Calculated properties

Calculations on TiSiO₄ in F4̄3m with PBEsol yield a m_e* of 3.71 m0.